Computed values

[HSE06] Ti12O25 (space group C2/m, No. 12): theoretical least direct gap = 3.89 eV
[HSE06+D3] TlYSe2 (space group P63/mmc): net moment = 0.00 μB per atom
[r2SCAN+U+rVV10] Cu3O4(100) (space group C2/m, No. 12) (remark: perhaps lowered by a distortion): surface energy = 0.64 J/m²
[r²SCAN] V16NbTaN18 (space group Amm2, No. 38): volume = 8.8 Å³ per atom
[r2SCAN+rVV10] Sn2PdCaO6 (space group Cmmm, No. 65): net moment = 0.00 μB per atom
[r²SCAN] SnLa2O(10-2) (space group P21/c, No. 14): surface energy = 0.69 J/m²
[r2SCAN+rVV10] TiAg2SbSe4 (space group Imma, No. 74) (remark: the magnetic order is undecided): net moment = 0.12 μB per atom
[r²SCAN] TaZr3C4(100) (space group Pm-3m, No. 221): surface energy = 1.64 J/m²
[r2SCAN+U ΔSCF] LuGd7Si6O24 (space group R3, No. 146): Stokes shift of Ce³⁺ = 0.32 eV
[r²SCAN] Ga16CdY7 (space group P6/mmm, No. 191): net moment = 0.00 μB per atom
[r²SCAN] AuNbTaN(001) (space group Cmcm, No. 63): work function = 4.04 eV
[r²SCAN] BeCuCo2Si4 (space group R-3m, No. 166): energy of formation = -0.18 eV per atom
[HSEsol] Sn2CaGeO7 (space group Cmcm, No. 63): volume = 11.0 Å³ per atom
[DD-r2SCANH with spin-orbit coupling] Zr3GeO8 (space group I-42m): theoretical band gap = 6.48 eV
[PBEsol] Pt4V (space group I4/m, No. 87): volume = 14.5 Å³ per atom
[r²SCAN] TlPd3 (space group Pmm2, No. 25): energy of formation = -0.20 eV per atom
[r²SCAN] Hf5Ge2Si3O20 (space group I-4, No. 82): shear modulus = 105 GPa, Young's modulus = 274 GPa
[the study of a defect (r2SCAN, against HSE06's band edges)] rhombohedral sodium niobium oxide (space group R3c, No. 161), point defect H_i: defect's formation energy in mid-gap, under the growth that favours it = -0.08 eV
[revTPSS] PdTm5Ge2 (space group Cmcm, No. 63): density = 9.86 g/cm³, states at Fermi level = 0.53 per eV per atom
[HSE06] Si3Te2O12 (space group R-3, No. 148): volume = 13.3 Å³ per atom
[r²SCAN] AlCo5B4 (space group Pmmm, No. 47): bulk modulus = 225 GPa
[r2SCAN+rVV10] GaAlSe3 (space group Pnma), (001) surface: ionization potential = 6.09 eV
[r2SCANh] Cu15GaB16Se16S16 (space group P1): volume = 15.6 Å³ per atom
[r²SCAN] La2N3 (space group Cmcm, No. 63) (remark: the magnetic order is undecided): net moment = 0.09 μB per atom